Simulation summary

| compound | symmetry | functional | result |
|---|---|---|---|
| AgPS3 | P42/mnm | r2SCAN+rVV10 | field gradient Vzz (Ag) -5.65 ×10²¹ V/m²; field gradient's asymmetry (Ag) 0.00; field gradient Vzz (P) -2.90 ×10²¹ V/m²; field gradient's asymmetry (P) 0.46 |
| RbBeBr3 (rubidium beryllium bromide) | C2/m | r2SCAN+rVV10 | field gradient Vzz (Rb) 1.55 ×10²¹ V/m²; field gradient's asymmetry (Rb) 0.50; quadrupole coupling size (Rb) 5.01 MHz; highest NQR line (Rb) 2.61 MHz; field gradient Vzz (Be) -0.20 ×10²¹ V/m²; field gradient's asymmetry (Be) 0.86 |